[optB88-vdW//rev-vdW-DF2] reaction Ru(tmm)(CO)3* + O* → Ru(tmm)(CO)2* + CO2* on Ru(10-15), tmm: trimethylenemethane (remark: the same calculation in rev-vdW-DF2 missed its lab check; the path may rise further; only an estimate, as no saddle converged): barrier height from the separately adsorbed reactants = 1.17 eV
[RPBE//rev-vdW-DF2] the reaction MoCp2* + H* → Mo(Cp)* + CpH* on Si-terminated tetragonal MoSi2(112) (remark: the surface itself rearranges; the saddle is only one stage's, and another may be higher; DFT didn't follow the whole path): barrier height from the separately adsorbed reactants = 1.33 eV
[RPBE//rev-vdW-DF2] reaction Rh(CH₂CHCH₂)₃* + O* → Rh(CH₂CHCH₂)₂* + CH₂CH(CH₂)O* on the Rh(211) surface (remark: a much lower path may exist; only an estimate, as no saddle converged): barrier height from the separately adsorbed reactants = 1.31 eV
[rev-vdW-DF2] reaction of adsorbed SiCH3 with adsorbed H to form adsorbed CH4 and adsorbed Si on molybdenum (110) (remark: this method missed its lab check; only an estimate, as no saddle converged): barrier height from the separately adsorbed reactants = 1.51 eV
[RPBE//rev-vdW-DF2] conversion of surface-bound cyclo[CCH(O)CH₂CH₂CHCHCH₂CH₂] to cyclo[CCH(O)CH₂CH₂CCHCH₂CH₂] by O adatoms, with OH* as co-product, on Ir(111): barrier height from the separately adsorbed reactants = 1.44 eV
[optB88-vdW//rev-vdW-DF2] formation of Al(N(CH₃)₂)3I* and TaI₄* from Al(N(CH₃)₂)3* and TaI₅* on the Al termination of Al₃Ta(110) (remark: the same calculation in rev-vdW-DF2 missed its lab check): barrier height from the separately adsorbed reactants = 0.94 eV
[RPBE//rev-vdW-DF2] Al(C₂H₅)₃Cl + TiCl₃ → Al(C₂H₅)₂Cl + Ti(C₂H₅)Cl₃ reaction with all species adsorbed on Al-terminated Al₃Ti(110): barrier height from the separately adsorbed reactants = 0.76 eV
[rev-vdW-DF2] surface reaction Ni(acac)2(ads) + H(ads) → Ni(acac)(ads) + Hacac(ads) on Ni(111), Hacac: acetylacetone (enol), acac: acetylacetonate (remark: this method missed its lab check; close to its periodic image, so may depend on the cell's size; the saddle is only one stage's, and another may be higher; DFT didn't follow the whole path): barrier height from the separately adsorbed reactants = 1.18 eV
[rev-vdW-DF2] AlH(CH₃)₂Cl* + RhCl₂* -> AlH(CH₃)Cl* + Rh(CH₃)Cl₂* on Al/Rh-terminated RhAl (110) (remark: this method missed its lab check; a bond is so stretched that an adsorbate may be little more than its pieces; the barrier may be far too high, as the path may not begin at the reactant's lowest pose): barrier height from the separately adsorbed reactants = 1.12 eV
[rev-vdW-DF2] reaction ScCp2Cl* + H* → ScCpCl* + CpH* on Al/Sc-terminated Al3Sc(111) (remark: this method missed its lab check; DFT didn't follow the whole path; an earlier saddle may be higher): barrier height from the separately adsorbed reactants = 0.63 eV
[RPBE//rev-vdW-DF2] reaction IrCl(CO)3* + Si* → Ir(CO)3* + SiCl* on Si-terminated IrSi(011) (axes b < a < c): barrier height from the separately adsorbed reactants = 0.82 eV
[optB88-vdW//rev-vdW-DF2] reaction W(N(CH3)2)* + H* → W* + HN(CH3)2* on Si-terminated tetragonal WSi2(112) (remark: the same calculation in rev-vdW-DF2 missed its lab check; only an estimate, as no saddle converged): barrier height from the separately adsorbed reactants = 1.90 eV